revTPSS gives a N_O center (next to 1 Mg and 3 Sn) in MgSnO2 (space group Ama2) (1-in-16 replacement) (remark: doubtful: it includes the strain energy of another functional's geometry) a substitution energy of 4.3 eV.
TM gives a Cu_Sn center (7-fold site) in Ru3Sn7 (space group Im-3m) (1-in-28 replacement) (remark: doubtful: it includes the strain energy of another functional's geometry) a substitution energy of 2.2 eV.
HSE06+D3(BJ) predicts that a Se_Te center in 1T-TiTe2 (space group P-3m1) (1-in-18 replacement) (remark: doubtful: it includes the strain energy of another functional's geometry) has a substitution energy of -0.6 eV.
DFT (r2SCAN) gives Ge substituting for In in Mg3In (space group P63/mmc) (1 in 12) (remark: doubtful) a substitution energy of 0.2 eV.